First-principles data

Task: estimate the ωB97M-V//ωB97X-D3(BJ) result for the gas-phase dissociation S(OMe)2⁺ → S(OMe) + OCH3⁺ (rearranged) (remark: not checked against measurements).
Answer: 0 K dissociation energy 1.75 eV

Q: What does LAK on r2SCAN geometries give for a Zn atom (neighbours O at 1.99, 2.00, 2.02, 2.26 and 2.35 Å; nearest metal Ga at 2.87 Å; 4.2 Å from the defect) at an O vacancy (charge +1; the missing O was bonded to 1 Ga and 2 Zn; nearest metals Ga at 1.5 Å, Zn at 2.1 Å, Zn at 2.2 Å, Ga at 2.9 Å and Ga at 3.2 Å) in a-Ga-Zn-O (cation ratio Ga:Zn = 1:1) (remark: a learned potential made the glass; this form is never the stable one in HSE06)?
A: The s-channel spin population in the atom's projector augmented-wave sphere is 0.002 electrons, the spin-up minus spin-down p occupancy of the atom's PAW sphere is 0.001 electrons and the on-site d spin population (PAW sphere) is 0.002 electrons.

Q: What does DD-PBE0 give for chlorine substituting for oxygen in amorphous InGaZnO$_4$ with a low density of 5.24 g/cm³ (at an O site originally bonded to Ga at 1.86 Å, Ga at 1.90 Å, Zn at 2.03 Å, Zn at 2.27 Å) (remark: a learned potential made the glass; not checked against measurements; one site in one model)?
A: The ΔE for filling V_O with ½Cl$_2$ (q = 0 → +1, E$_F$ = E$_{CBM}$, negative if favorable) is -1.64 eV and the ΔE for filling V_O with ½Cl$_2$ (q = +2 → +1, E$_F$ = E$_{CBM}$, negative if favorable) is -2.19 eV.

Task: estimate the rev-vdW-DF2 result for the band of the bend of SiH bonded to three Si (2 modes per cell) at the reacting site after the step SiH2* → SiH* + H* (bridging neighbouring atoms of two dimers in one row (Si and Ge)) on otherwise pristine 2×1-reconstructed silicon (001) surface (2.4 nm² cell) (remark: the product may have lower forms).
Answer: intensity-weighted mean harmonic frequency 587 cm⁻¹

Task: estimate the PBE0-D3(BJ)/SMD//B3LYP-D4 result for the hydrolysis of the Si–O bond of Si(CH$_3$)$_3$-OCH$_2$CH$_3$ in aqueous solution (3 further explicit waters, in pure water, direct path with no adduct) (remark: this method missed its lab check).
Answer: free energy of the pre-reaction complex with respect to the isolated reactants at 25 °C 18.9 kJ/mol, ΔG‡ relative to separated reactants (Si-O forming, Si-O breaking, 4 H transfers, 25 °C) 143.3 kJ/mol and G$_{rel}$ of the product complex (25 °C, reference: infinitely separated reactants) 9.2 kJ/mol

Task: estimate the r2SCAN+rVV10 result for HCOOH adsorbed on TiN(111), with a full layer of O in the places of the next N, and H on one O in three (coverage 1.08 per nm², intact) (remark: an idealized termination).
Answer: q$_{ads}$ (Bader, net) -0.02 e and ΔΦ$_{ads}$ 0.19 eV

Q: What does r2SCAN+rVV10//rev-vdW-DF2 give for the reaction CH3C(CH2)C(CH3)CH2O* → CH3C(CH2)C(CH3)CHO* + H* on Ru(10-15) (remark: the same calculation in rev-vdW-DF2 missed its lab check)?
A: The activation energy from the adsorbed reactant is 0.72 eV.

Q: What does HSE06-D3//r2SCAN+rVV10 give for EtI adsorbed on amorphous SiO2 with 4.1 F per nm² (coverage 0.69 per nm², intact) (remark: not checked against measurements; one small patch, and a learned potential made the glass; the surface is metastable, as it has a lower form)?
A: The electronic adsorption energy ΔE$_{ads}$, exothermic negative is -0.60 eV.

Task: estimate the r²SCAN result for a Zn atom (bonded to 4 O at 1.91 to 2.07 Å) in amorphous InGaZnO_x (In/Ga/Zn molar ratio 5/1/3) (defect-free, quenched sample 4) (remark: such values missed their lab check; a learned potential made the glass).
Answer: QCC C_Q for Zn-67 17.8 MHz and η (EFG) 0.47

Task: estimate the ωB97M-V//ωB97X-D3(BJ) result for O⁻ formation from gas-phase AsO$_2$⁻ by neutral loss of AsO (remark: not checked against measurements).
Answer: 0 K dissociation energy 5.60 eV

Q: What does r2SCAN+rVV10 give for Al/F co-substituted polar orthorhombic HfO$_2$, Al at 12.5% of the cation sublattice and F at 6.25% of the anion sublattice (stress-free, one quasi-random Hf28Al4O60F4 cell, single domain, axis 1 the long one and 3 along the polarization as counted from fluorite) (remark: not checked against measurements; a more distorted form of the stress-free polar phase is lower)?
A: The stiffness coefficient C11 is 283 GPa, the stiffness coefficient C22 is 367 GPa, the stiffness coefficient C33 is 388 GPa, the stiffness coefficient C23 is 125 GPa, the stiffness coefficient C13 is 72 GPa and the stiffness coefficient C12 is 102 GPa.

Q: What does HSE06 + Boltzmann transport with a constant mean free path give for RhB in P6$_3$/mmc, No. 194 (r2SCAN structure) (remark: the same calculation in r2SCAN missed its lab check; a component's sign depends on the scattering that is assumed)?
A: The ordinary Hall effect (OHE) coefficient in a weak a-axis magnetic field at 295 K (negative for electrons) is 1.52 ×10⁻¹⁰ m³/C, the initial slope dρ_H/dB of the ordinary Hall resistivity at 295 K for B ∥ c (negative if electron-like) is 0.622 ×10⁻¹⁰ m³/C and the ordinary Hall coefficient R$_0$ in the weak-field limit at 295 K, averaged over directions (negative for electron-like carriers) is 1.22 ×10⁻¹⁰ m³/C.

Task: estimate the r²SCAN result for substitutional W at the Al site of the Σ5 (310)[001] symmetric tilt grain boundary in CsCl-type IrAl (substituting on the most open Al site, one solute atom per 0.85 nm²) (remark: not checked against measurements).
Answer: solute segregation energy, referenced to a substitutional site in bulk IrAl (negative values favour segregation) -2.44 eV

Task: estimate the HSE06 result for diffusion of interstitial ruthenium in zinc-blende SiC (path: the lowest for long-range travel, charge +2) (remark: a rival form or path lies close; not checked against measurements).
Answer: migration volume (positive if pressure raises the barrier) 2.9 Å^3, dE_m/dε for in-plane biaxial strain, (001) plane (ε > 0 in tension, min. over orientations) -129 meV/%, strain derivative of the migration barrier for biaxial strain in the (001) plane (tensile positive), maximum over orientations -18 meV/%, lower limit over orientations of the slope of hopping barrier versus tensile strain, uniaxial loading along [110] -94 meV/% and upper limit over orientations of the slope of hopping barrier versus tensile strain, uniaxial loading along [110] 34 meV/%

Task: estimate the r2SCAN+rVV10 result for a C atom (bonded to 2 C and N, and to W of the surface) of intact adsorbed aniline on adsorbate-free W(110) (coverage 0.88 per nm²).
Answer: min. C-C bond distance 1.43 Å, largest bond length d(C–C) 1.46 Å, d_C-N 1.45 Å, C(adsorbate)-W(surface) bond distance 2.48 Å and z coordinate relative to the highest non-hydrogen atom of the slab without adsorbate 2.1 Å

Task: estimate the r2SCAN+rVV10 result for a capacitor at V = 0 (film: wurtzite GaN (0001), both electrodes: CoSi$_2$ (111) with Si termination) (8 cation planes thick, fluorite-type CoSi2 strained to fit the film, abrupt single-domain model, at the interface that the polarization points toward) (remark: not checked against measurements; an electrode reconstructed).
Answer: distance between the film's outermost cation plane and the first electrode plane 2.23 Å, corrugation of the electrode plane nearest the film 0.03 Å, areal Bader charge density of the nearer half of the electrode -1.85 e/nm², ⟨q$_{Bader}$⟩ of the film's outermost N atoms -1.57 e and maximum protrusion of film nitrogen beyond the film's outermost cations -0.67 Å

Q: What does scalar-relativistic r2SCAN give for an isolated neutral La–W atom pair (lowest electronic state found, spin-unrestricted)?
A: The number of unpaired electrons (n$_α$ − n$_β$) at r = 1.5 Å is 1, the number of unpaired electrons (n$_α$ − n$_β$) at r = 1.6 Å is 1 and the number of unpaired electrons (n$_α$ − n$_β$) at r = 2.2 Å is 3.

Q: What does r2SCAN+rVV10 give for polar orthorhombic (Pca21) HfO2 with Ce on 3.12% of the cation sites (stress-free, one quasi-random Hf31CeO64 cell, uniform polarization reversal with oxygen crossing the cation planes, through Pbcm) (remark: this method missed its lab check; real films switch at far lower fields)?
A: The ideal coercive field from the steepest point of the switching energy profile, forward is 17.1 MV/cm and the intrinsic E$_c$ from the steepest slope of the path (backward) is 17.0 MV/cm.

Task: estimate the ωB97M-V//PBE0-D3(BJ) result for the gas-phase reaction [ZrMe4]2 → 2 ZrMe4 (remark: not checked against measurements).
Answer: enthalpy change of dissociation at 298 K 46.4 kJ/mol, Gibbs free energy of reaction at 298 K and 1 bar -12 kJ/mol, Gibbs free energy of reaction at 500 K and 1 bar -50 kJ/mol and Gibbs free energy of reaction at 700 K and 1 bar -87 kJ/mol

Q: What does PBE0-D3(BJ) give for the gas-phase reaction Cr(CO)5(CNMe) → Cr(CO)5 + CNMe (CNMe: methyl isocyanide)?
A: The Cr-L bond length in the reactant (L = leaving ligand, bound through C) is 1.949 Å, the summed Wiberg-Mayer bond order to the departing ligand is 0.62, the relaxed force constant (1/compliance constant) of the scissile bond is 203 N/m, the total Bader charge of the departing ligand in the reactant complex is -0.04 e and the D$_e$ to unrelaxed fragments is 210 kJ/mol.

Task: estimate the transition-state theory on rev-vdW-DF2//r2SCAN+rVV10 result for the reaction O-H* + Mo(cht)(CO)3 → O-Mo(CO)3(cht·H)* (Mo(cht)(CO)3 = tricarbonyl(cycloheptatriene)molybdenum) on OH-terminated amorphous Al$_2$O$_3$ (7.2 OH nm⁻²) (1.11 nm² cell, gas at 10 Pa) (remark: this method missed its lab check on sticking probabilities; a lower path may exist; includes a surface proton's move; one patch of a glass that a learned potential made; the product can fall back, so it assumes a further step that takes 1 s; the slab has a lower form; with estimated vibrations).
Answer: log10(net TOF / s⁻¹) at 150 °C, without competing reactions -11.8, log10(net TOF / s⁻¹) at 250 °C, without competing reactions -12.5, log10(net TOF / s⁻¹) at 350 °C, without competing reactions -12.9 and log10(net TOF / s⁻¹) at 450 °C, without competing reactions -13.2

Task: estimate the r2SCAN+rVV10 result for perovskite (SrTiO$_3$)_4 containing 1 substitutional Ba at Sr positions ((111) film at +2% biaxial strain, space group Pm, pseudocubic axes a ≤ b ≤ c) (remark: this method missed its lab check; for one orientation of the dopants; the cell is polar, so this may be a frozen ferroelectric's response; r2SCAN+rVV10 missed a lab check of how strain shifts anatase's soft mode; omits the quantum motion that keeps real SrTiO3 non-polar).
Answer: soft phonon frequency for polarization along a 147 cm⁻¹, frequency of the soft mode polarized along b 95 cm⁻¹, soft phonon frequency for polarization along c 95 cm⁻¹, fraction of the a-axis ionic permittivity due to the soft mode 0.17, soft-mode share of the b-axis lattice permittivity 0.16 and Δε$_{soft}$/ε$_{ion}$ along c 0.16

Q: What does r²SCAN give for an O atom (bonded to 2 In, 1 Ga and 1 Zn; 2.69 Å from the defect) at an O vacancy (charge 0; the missing O was bonded to 2 In, 1 Ga and 1 Zn; nearest metals Ga at 1.6 Å, In at 1.8 Å, Zn at 2.3 Å, In at 2.7 Å and In at 3.5 Å) in amorphous InGaZnO_x (In/Ga/Zn molar ratio 5/1/6) (remark: not checked against measurements; a learned potential made the glass; with the core hole its sign may differ)?
A: The initial-state contribution to the O 1s binding energy shift from the average over O atoms in the defect-free film is 0.19 eV and the initial-state O 1s core-level shift (CLS) from the same atom's binding energy in the pristine structure is 0.04 eV.

Task: estimate the ωB97M-V//ωB97X-D3(BJ) result for the gas-phase dissociation BH3(AsH3)⁻ (in loosely held pieces) → BH2(AsH3) + H⁻ (remark: not checked against measurements).
Answer: 0 K dissociation energy 3.78 eV